DFT results

1. amorphous Al2O3 with 7.2 OH/nm², reaction O-H* + InCp → O-In* + CpH (InCp = (cyclopentadienyl)indium), 1.11 nm² surface unit cell: rev-vdW-DF2//r2SCAN+rVV10 (remark: r2SCAN+rVV10 missed its lab check on barriers; one patch of a glass that a learned potential made; the adsorbed molecule has a nearly broken bond; the slab has a lower form) activation barrier (from the adsorbed state) 0.83 eV
2. β-Si3N4(0001) surface with OH and NH densities of 6.0 and 6.0 nm⁻², respectively, reaction O-H* + Hf(OtBu)4 → O-Hf(OtBu)3* + tBuOH (Hf(OtBu)4 = tetrakis(tert-butoxo)hafnium), 1.50 nm² surface unit cell: HSE06-D3(BJ)//r2SCAN+rVV10 (remark: r2SCAN+rVV10 missed its lab check on barriers; the slab has a lower form) activation barrier (from the adsorbed state) 0.42 eV, transition-state energy (relative to the separated reactants) -0.66 eV
3. amorphous SiO2 with 4.1 OH per nm², reaction O-H* + O-GaMe2* → (O)2GaMe* + CH4 (later ligand exchange; following O-H* + GaMe3 → O-GaMe2* + CH4; the grafted Ga is bonded to one O and one OH of the surface), 1.45 nm² cell: ωB97M-V//r2SCAN+rVV10 with a CCSD(T) cluster correction (remark: r2SCAN+rVV10 missed its lab check on barriers; one patch of a glass that a learned potential made) activation barrier 1.43 eV, reverse barrier (from the adsorbed products) 1.67 eV
4. (2×1) Si(100) with H on every dimer atom, one each, etch step (*Si)2(*SiH)SiF + HF(g) + NH3(g) → (*Si)(*SiH)SiF2 + *SiH + NH3(g) (HF breaking the Si-Si back bond, with NH3 as the proton's relay), surface unit cell of 1.18 nm²: ωB97M-V//r2SCAN+rVV10 (remark: r2SCAN+rVV10 missed its lab check on barriers) activation barrier (from the adsorbed state) 0.96 eV, transition-state energy (relative to the separated reactants) -0.03 eV, reverse barrier (from the adsorbed products) 1.19 eV
5. amorphous HfO2 with 6.7 F per nm², reaction F* + aniline → NHPh* + HF, 1.19 nm² cell: ωB97M-V//r2SCAN+rVV10 (remark: r2SCAN+rVV10 missed its lab check on barriers; includes a rearrangement of the surface; one patch of a glass that a learned potential made; the slab has a lower form) activation barrier (from the adsorbed state) 1.98 eV
6. clean W(110) surface, reaction BuSH → C4H9* + S* + H* (in which further bonds part too; BuSH = butanethiol), 1.13 nm² surface unit cell: RPBE//r2SCAN+rVV10 (remark: r2SCAN+rVV10 missed its lab check on barriers; a lower path may exist) activation barrier (from the adsorbed state) 1.07 eV, transition-state energy (relative to the separated reactants) 0.31 eV
7. otherwise H-saturated 4H-SiC(11-20), reaction B(CH3)3(g) → B(CH3)2* + CH3* (dissociative adsorption; B(CH3)2 goes to the C atom and CH3 to the Si atom) at two bonded surface atoms (bare Si and bare C), surface cell area 1.07 nm²: ωB97M-V//r2SCAN+rVV10 (remark: r2SCAN+rVV10 missed its lab check on barriers) activation barrier (from the adsorbed state) 0.27 eV, transition-state energy (relative to the separated reactants) -0.30 eV, reverse barrier 2.01 eV, overall barrier (largest rise from any state to a later one) 0.27 eV
8. clean Ru(0001) surface, reaction CH3O3S* + H2 → MeSO3H + H* at a full inhibitor layer of methanesulfonic acid (bound by MeSO3H → CH3SO3* + ½ H2; 5.7 per nm²), 1.57 nm² surface unit cell: optB88-vdW//r2SCAN+rVV10 (remark: r2SCAN+rVV10 missed its lab check on layers' densities and losses; a higher saddle may lie on the way; the reference surface relaxed to a lower form) activation barrier (from the adsorbed state) 1.43 eV, transition-state energy (relative to the separated reactants) 0.88 eV
9. hydroxylated rutile SnO2(110) (4.7 terminal OH nm⁻², 4.7 bridging OH nm⁻²), reaction OH* + MeSO3H → O3SMe* + H2O (surface group's replacement), surface cell area 1.29 nm²: r2SCAN+rVV10 (remark: not checked against measurements; sensitive to the slab's thickness) activation barrier (from an intermediate) 0.62 eV, transition-state energy (relative to the separated reactants) -0.36 eV, reverse barrier (from the adsorbed products) 0.90 eV, overall barrier (largest rise from any state to a later one, desorption included) 0.66 eV
10. clean, fully strained Ge0.875Sn0.125(001)-2×1, lattice-matched in plane to Ge (strain −1.9%), reaction PH3(g) → PH2* + H* (dissociative adsorption) at the two atoms of one dimer (bare Ge and bare Ge), surface cell area 2.56 nm²: RPBE//r2SCAN+rVV10 (remark: r2SCAN+rVV10 missed its lab check on barriers; one random arrangement of the alloy) activation barrier (from the adsorbed state) 0.90 eV, transition-state energy (relative to the separated reactants) 0.51 eV, reverse barrier 1.32 eV
11. Cl-covered Si(001)-2×1, reaction H(g) + Cl* → HCl(g) (abstraction by a radical) at a surface Ge atom next to Si, 2.36 nm² cell: HSE06-D3(BJ)//r2SCAN+rVV10 with a ωB97M-V cluster correction (remark: r2SCAN+rVV10 missed its lab check on barriers) activation barrier (from the adsorbed state) 0.25 eV, transition-state energy (relative to the separated reactants) 0.26 eV, reverse barrier (from the adsorbed products) 1.30 eV, overall barrier (largest rise from any state to a later one, desorption included) 0.26 eV
12. H/In0.25Ga0.75N(000-1), reaction Mg(C5H5)2(g) + H* → MgC5H5* + C5H6(g) (exchange with a surface group; the molecule's C atom bonds to the surface group's H atom, and the rest of the molecule stays on the surface) at a surface N atom, 75% H coverage of the top-layer atoms, lateral cell area 1.11 nm²: r2SCAN+rVV10 (remark: not checked against measurements; a higher saddle may lie on the way; a lower path may exist; one random arrangement of the alloy) activation barrier (from the adsorbed state) 2.44 eV, transition-state energy (relative to the separated reactants) 1.27 eV, reverse barrier (from the adsorbed products) 1.63 eV, overall barrier (largest rise from any state to a later one, desorption included) 2.44 eV